ligand-elimination step Ru(CH3)* + H* → Ru* + CH4* on Ru(0001) | harmonic transition-state theory on rev-vdW-DF2 (remark: this method missed its lab check on barriers; only an estimate, as no saddle converged) | log10 of the forward rate constant in s⁻¹ (200 °C, per site at unit coverages): 3.8 | log10 of the forward rate constant in s⁻¹ (300 °C, per site at unit coverages): 5.4 | log10 of the forward rate constant in s⁻¹ (400 °C, per site at unit coverages): 6.5 | log10 of the backward rate constant in s⁻¹ (300 °C, per site at unit coverages): 8.2